methylated amorphous SiO2 (a model of SiOCH), with 2.8 Si-CH3 and 1.4 OH per nm², diethyl disulfide adsorbed, 1.45 nm² cell, gas at 10 Pa; transition-state theory on ωB97M-V//r²SCAN+rVV10 (remark: not checked against measurements; one patch of a glass that a learned potential made; the slab may have a lower form); log10 of the equilibrium fractional coverage by the intact molecule, ignoring reactions (250 °C) -6.2
amorphous Si₃N₄ surface with 4.3 NH₂ nm⁻² and 4.3 NH nm⁻², H2 adsorbed on a full inhibitor layer of benzotriazole (bound by benzotriazole + NH2* → C6H4N3* + NH3; 3.4 per nm²), 1.16 nm² supercell, gas pressure 10 Pa; transition-state theory on optB88-vdW//r²SCAN+rVV10 (remark: r2SCAN+rVV10 missed its lab check on layers' densities and losses; one patch of a glass that a learned potential made; the slab has a lower form); log10 of the equilibrium fractional coverage by the intact molecule, ignoring reactions (250 °C) -6.7
Ru (0001), bare, methoxo(methyl)bis(methylcyclopentadienyl)hafnium adsorbed on a full inhibitor layer of 3-hexyne (bound by hexyne → C6H9* + ½ H2; 3.2 per nm²), less one molecule per cell,, 1.57 nm² supercell, gas pressure 10 Pa; transition-state theory on r²SCAN+rVV10 (remark: not checked against measurements; with estimated vibrations); log10 of the equilibrium fractional coverage by the intact molecule, ignoring reactions (250 °C) -9.1
amorphous HfO2 with 6.7 OH per nm², HfI4 adsorbed on a full inhibitor layer of ethanol (bound by EtOH + OH* → C2H5O* + H2O; 5.9 per nm²), 1.19 nm² cell, gas at 10 Pa; transition-state theory on optB88-vdW//r²SCAN+rVV10 (remark: not checked against measurements; one patch of a glass that a learned potential made; with estimated vibrations); log10 of the equilibrium fractional coverage by the intact molecule, ignoring reactions (250 °C) -6.1
W (110), bare, Mo(C6H6)2 adsorbed on a full inhibitor layer of acetylacetone (enol) (bound by Hacac → C5H7O2* + ½ H2; 2.7 per nm²), 1.48 nm² supercell, gas pressure 10 Pa; transition-state theory on r²SCAN+rVV10 (remark: not checked against measurements; a structure isn't fully relaxed; with estimated vibrations); log10 of the equilibrium fractional coverage by the intact molecule, ignoring reactions (250 °C) -7.0
bare TiN(100) surface, 1,3-diisopropylimidazol-2-ylidene adsorbed, 1.16 nm² supercell, gas pressure 10 Pa; transition-state theory on rev-vdW-DF2//r²SCAN+rVV10 (remark: not checked against measurements; crowded by its periodic images); log10 of the equilibrium fractional coverage by the intact molecule, ignoring reactions (250 °C) -0.1
Cu (111), bare, RuO4 adsorbed on a full inhibitor layer of diethyl sulfide (bound by Et2S → C4H9S* + ½ H2; 2.7 per nm²), 1.48 nm² supercell, gas pressure 10 Pa; transition-state theory on optB88-vdW//r²SCAN+rVV10 (remark: not checked against measurements; the inhibitors move aside, over an unknown barrier; with estimated vibrations); log10 of the equilibrium fractional coverage by the intact molecule, ignoring reactions (250 °C) 0.0
Mo (110), bare, diethylzinc adsorbed on a full inhibitor layer of (dimethylamino)trimethylsilane (bound by SiMe3(NMe2) → SiC5H14N* + ½ H2; 2.0 per nm²), 1.54 nm² supercell, gas pressure 10 Pa; transition-state theory on rev-vdW-DF2//r²SCAN+rVV10 (remark: not checked against measurements; the adsorbed precursor has a lower state, perhaps behind a barrier; the inhibitors move aside, over an unknown barrier; with estimated vibrations); log10 of the equilibrium fractional coverage by the intact molecule, ignoring reactions (250 °C) -4.9
amorphous Al2O3 with 7.2 OH per nm², Mo(CO)6 adsorbed on a full inhibitor layer of iodoethane (bound by EtI + H* → C2H5* + HI; 4.5 per nm²), 1.11 nm² cell, gas at 10 Pa; transition-state theory on HSE06-D3(BJ)//r²SCAN+rVV10 (remark: not checked against measurements; one patch of a glass that a learned potential made; the slab has a lower form; with estimated vibrations); log10 of the equilibrium fractional coverage by the intact molecule, ignoring reactions (250 °C) -7.0
hydroxylated monoclinic ZrO₂(1̄11) with 4.5 bridging OH nm⁻², acetylacetone (enol) adsorbed, 1.33 nm² supercell, gas pressure 10 Pa; transition-state theory on HSE06-D3(BJ)//r²SCAN+rVV10 (remark: not checked against measurements); log10 of the equilibrium fractional coverage by the intact molecule, ignoring reactions (250 °C) -3.0